{"compound": "cubic FePbGeTaO6", "space_group": "F-43m, cubic", "method": "BLYP", "maximum atom-resolved spin moment [μB]": 3.985}
{"compound": "PrH3O3", "space_group": "P63/m", "method": "DFT (PBE)", "maximum atom-resolved spin moment [μB]": 1.890}
{"compound": "monoclinic SrSO3 (strontium sulphite)", "space_group": "P2_1/m, monoclinic", "system": "vanadium-for-sulfur substitution, 1 in 6", "method": "DFT (PBEsol)", "remark": "doubtful", "maximum atom-resolved spin moment [μB]": 0.494}
{"compound": "orthorhombic MgZn2O3", "space_group": "Cmc2_1, orthorhombic", "system": "nitrogen-for-oxygen substitution (N_{O}) (next to 2 Mg and 2 Zn), 5.56% N", "method": "DFT (PBEsol)", "remark": "doubtful", "maximum atom-resolved spin moment [μB]": 0.426}